First-principles data

At the LAK with a full core hole on r²SCAN geometries level, an O atom (of a hydroxyl; neighbours In at 2.02 Å (which has 4 O), In at 2.12 Å (5 O); H at 0.996 Å; 1.0 Å from the defect) at interstitial H (charge +1; as a hydroxyl; nearest metals Zn at 2.4 Å, In at 2.5 Å, In at 2.7 Å, In at 2.7 Å and Zn at 3.6 Å) in amorphous InGaZnO4 of low density (5.24 g/cm³) (remark: such values missed their lab check; a learned potential made the glass) shows an O K-edge absorption onset shift relative to the same atom without the defect of 2.00 eV and an O K-edge XAS spectral centroid relative to that of the same atom in the absence of the defect of 1.07 eV.

According to r²SCAN with a full core hole, an O atom (neighbours Ga at 1.82 Å (which has 4 O), In at 2.08 Å (5 O), In at 2.11 Å (4 O); 2.57 Å from the defect) at an O vacancy (charge 0; the missing O was bonded to 2 In and 1 Ga; nearest metals In at 1.3 Å, In at 1.9 Å, Ga at 2.6 Å, Zn at 3.1 Å and In at 3.9 Å) in amorphous mixed oxide of indium, gallium and zinc in the atomic proportions 4:1:1 (remark: such values missed their lab check; a learned potential made the glass) has an O K-edge absorption onset shift relative to the same atom without the defect of -0.11 eV and an O K-edge XAS spectral centroid relative to that of the same atom in the absence of the defect of -0.26 eV.

According to r²SCAN with a full core hole, an O atom (of a hydroxyl; neighbours Ga at 2.04 Å (which has 5 O), Zn at 2.08 Å (4 O); H at 0.979 Å; 0.98 Å from the defect) at interstitial H (charge +1; as a hydroxyl; nearest metals Ga at 2.4 Å, Zn at 2.5 Å, Zn at 2.6 Å, Zn at 2.8 Å and Ga at 2.9 Å) in gallium zinc oxide (amorphous, 1 Ga per 2 Zn) (remark: such values missed their lab check; a learned potential made the glass; includes a lasting rearrangement of the glass) has an O K-edge absorption onset shift relative to the same atom without the defect of 1.07 eV and an O K-edge XAS spectral centroid relative to that of the same atom in the absence of the defect of 0.29 eV.

According to r²SCAN with a full core hole, an O atom (neighbours Ga at 1.88 Å (which has 4 O), Ga at 1.90 Å (5 O), Ga at 1.91 Å (4 O); 2.16 Å from the defect) at an O vacancy (charge +2; the missing O was bonded to 2 Ga and 1 Zn; nearest metals Ga at 2.1 Å, Ga at 2.5 Å, Zn at 2.6 Å, Ga at 2.9 Å and Ga at 3.3 Å) in amorphous Ga-Zn oxide (Ga:Zn = 5:1) (remark: such values missed their lab check; a learned potential made the glass; includes a lasting rearrangement of the glass) has an O K-edge absorption onset shift relative to the same atom without the defect of 0.67 eV and an O K-edge XAS spectral centroid relative to that of the same atom in the absence of the defect of -0.39 eV.

At the r²SCAN with a full core hole level, an O atom (neighbours Zn at 1.85 Å (which has 3 O), Ga at 1.85 Å (4 O), Zn at 2.00 Å (4 O), Zn at 2.40 Å (4 O); 3.93 Å from the defect) at an O vacancy (charge +2; the missing O was bonded to 1 In and 3 Zn; nearest metals Zn at 2.2 Å, In at 2.3 Å, Zn at 2.3 Å, Zn at 2.9 Å and Zn at 3.7 Å) in amorphous mixed oxide of indium, gallium and zinc in the atomic proportions 5:1:6 (remark: such values missed their lab check; a learned potential made the glass; includes a lasting rearrangement of the glass) shows an O K-edge absorption onset shift relative to the same atom without the defect of 0.19 eV and an O K-edge XAS spectral centroid relative to that of the same atom in the absence of the defect of -0.20 eV.

At the LAK with a full core hole on r²SCAN geometries level, an O atom (neighbours Ga at 1.80 Å (which has 4 O), Ga at 1.82 Å (4 O), In at 2.20 Å (6 O); 2.54 Å from the defect) at an O vacancy (charge +2; the missing O was bonded to 1 In and 2 Ga; nearest metals Ga at 2.6 Å, In at 2.7 Å, In at 2.9 Å, Ga at 2.9 Å and Ga at 3.5 Å) in indium gallium oxide (amorphous, 2 In per 1 Ga) (remark: such values missed their lab check; a learned potential made the glass; includes a lasting rearrangement of the glass) shows an O K-edge absorption onset shift relative to the same atom without the defect of -0.64 eV and an O K-edge XAS spectral centroid relative to that of the same atom in the absence of the defect of -0.01 eV.

At the r²SCAN with half a core hole level, an O atom (neighbours Zn at 2.01 Å (which has 3 O), In at 2.12 Å (5 O), In at 2.15 Å (6 O), In at 2.30 Å (6 O); 2.71 Å from the defect) at an O vacancy (charge 0; the missing O was bonded to 2 In, 1 Ga and 1 Zn; nearest metals Zn at 1.6 Å, Ga at 1.7 Å, In at 2.4 Å, In at 2.6 Å and In at 3.5 Å) in amorphous mixed oxide of indium, gallium and zinc in the atomic proportions 2:3:1 (remark: such values missed their lab check; a learned potential made the glass) shows an O K-edge absorption onset shift relative to the same atom without the defect of -0.11 eV and an O K-edge XAS spectral centroid relative to that of the same atom in the absence of the defect of -0.08 eV.

At the r²SCAN with half a core hole level, an O atom (of a hydroxyl; neighbours Zn at 2.00 Å (which has 5 O), Zn at 2.00 Å (4 O), Zn at 2.02 Å (4 O); H at 1.022 Å; 1.02 Å from the defect) at interstitial H (charge +1; as a hydroxyl; nearest metals Zn at 2.4 Å, Zn at 2.4 Å, Zn at 2.4 Å, Zn at 2.5 Å and Zn at 2.5 Å) in indium zinc oxide (amorphous, 1 In per 5 Zn) (remark: such values missed their lab check; a learned potential made the glass) shows an O K-edge absorption onset shift relative to the same atom without the defect of 2.10 eV and an O K-edge XAS spectral centroid relative to that of the same atom in the absence of the defect of 1.79 eV.